Calculated properties

GGA-PBEsol predicts that Ca2GeAl (space group Cmcm) (remark: without LO-TO splitting) has an ω_max(Γ) of 335 cm^-1. GGA-PBEsol predicts that AlGaNP (space group R3m) (-1% biaxial strain in the (0001) plane) (remark: without LO-TO splitting) has an ω_max(Γ) of 667 cm^-1. GGA-PBEsol gives AlRu2Nb (space group Fm-3m) (+1.5% uniaxial strain along [111], other dimensions held) a lowest zone-center optical phonon frequency (negative if imaginary) of 190.9 cm^-1. GGA-PBEsol predicts that In3Ag3TeSe5 (space group Cm) has an average nearest-neighbor distance around Se (CN = 6) of 2.805 Å and an average nearest-neighbor distance around Te (CN = 6) of 2.913 Å. r2SCAN meta-GGA gives Al2Au2Se3Te (space group C2) (at 4 GPa) a unit-cell edge length a of 11.56 Å, a lattice parameter b of 6.147 Å, a c of 5.919 Å, a ρ_calc of 7.272 g/cm3, a ⟨dNN⟩ of 2.433 Å and a min. Se–1NN distance of 2.380 Å. AM05 predicts that RuNb3 (space group Fm-3m) (at 5 GPa) has a density of states N(E) averaged over approximately EF ± 0.2 eV of 0.529 states/eV per atom and an average Fermi velocity of 5.679 10⁵ m/s. r2SCAN meta-GGA gives Zn2CaSrCl8 (space group I-4) a highest Γ-point phonon frequency of the simulation cell of 289.6 cm^-1 and a formation energy referenced to the I41/a phases of SrZnCl4 and CaZnCl4 of 2.951 meV per atom. r2SCAN meta-GGA predicts that AlIn4N2Sb3 (space group R3m) has a formation energy per atom of 0.08 eV/atom. r²SCAN+D3(BJ)-ATM gives Sr3V2O8 (space group R-3m) (remark: without LO-TO splitting) an ω_max(Γ) of 904 cm^-1. GGA-PBEsol predicts that Zn2TiGe (space group P4/mmm) has a C13 of 74.36 GPa, a C33 of 180.2 GPa, a C44 of 71.81 GPa, a directionally averaged bare plasma frequency of 5.261 eV, an in-plane Drude plasma frequency of 5.465 eV and an ωp ∥ c of 4.827 eV. HISS predicts that TiS (space group P63/mmc) has an average Fermi velocity of 3.278 10⁵ m/s. GGA-PBEsol predicts that SnAlLi (space group F-43m) (on the lattice of LiAlGe) has a ν (Hill average) of 0.335, a vL (polycrystal) of 5.769 km s⁻¹, a polycrystalline transverse sound velocity of 2.874 km s⁻¹ and a Debye temperature ΘD from the average sound velocity of 369.1 K. HSE06 hybrid DFT predicts that AgScY2 (space group P4mm) has a lowest zone-center optical phonon frequency (negative if imaginary) of 84.36 cm^-1. MACE-MPA-0 (machine-learned potential) predicts that GaBiO2S (space group P4mm) has a formation energy per atom of -1.34 eV/atom. GGA-PBEsol predicts that Ga3AlCo6Sr2 (space group P-6m2) has a V/N of 15.2 Å3/atom. AM05 gives InKS2 (space group P3m1) a hole effective mass (harmonic mean over directions) of 0.908 m0. r2SCAN meta-GGA gives Ni2ZnCa2 (space group Immm) a ρ_calc of 4.616 g/cm3, a ⟨dNN⟩ of 2.666 Å, a unit-cell edge length a of 4.127 Å, a lattice parameter b of 5.242 Å, a c of 8.744 Å and an average nearest-neighbor distance at the 4-coordinate Zn site of 2.462 Å. HSE12s gives Be2SSe (space group P-4m2) (at 8 GPa) a computed energy band gap of 3.18 eV. mBEEF gives Ni5Co (space group P4/mmm) (+1.6% uniaxial strain along [110]) a net magnetic moment μ of 0.93 μ_B/atom. PET-OMat-S (machine-learned potential) gives NiLaO4 (space group P-1) (+2% uniaxial strain along [001]) a lowest zone-center optical phonon frequency (negative if imaginary) of 98.07 cm^-1. PET-OMat-S (machine-learned potential) predicts that CrRbF6 (space group R-3) (remark: without LO-TO splitting) has an ω_max(Γ) of 641 cm^-1. r2SCAN meta-GGA predicts that K2Mg2SbBi (space group P4mm) (remark: doubtful) has a hole effective mass (harmonic mean over directions) of 0.524 m0. PET-OMat-S (machine-learned potential) predicts that Pb3Sn (space group R3m) has a V/N of 41.8 Å3/atom. HSE06 hybrid DFT predicts that Cd3Sn2STe4 (space group R3m) has a V/N of 35.7 Å3/atom.